When Li4Al3Ge3O12Cl [No. 218] is calculated with r²SCAN, static, by perturbation theory, the largest zero-frequency second-harmonic coefficient d for co-polarized fields is 0.62 pm/V and the static Kurtz–Perry effective NLO coefficient dKP is 0.45 pm/V.
When K5La4Si4O16F [No. 82] is calculated with r²SCAN, static, by perturbation theory, the largest zero-frequency second-harmonic coefficient d for co-polarized fields is 0.15 pm/V and the static Kurtz–Perry effective NLO coefficient dKP is 0.11 pm/V.